Simulation summary

* tetragonal CdGeAs₂(110)/tetragonal AlInP₂(100) [zincblende (110)] interface, coincidence cell 3: r2SCAN+rVV10 with HSE06 band edges (remark: this method missed its lab check) valence band offset ΔEv (positive if lower in AlInP₂) 0.77 eV, conduction band offset ΔEc (positive if lower in AlInP₂) -0.96 eV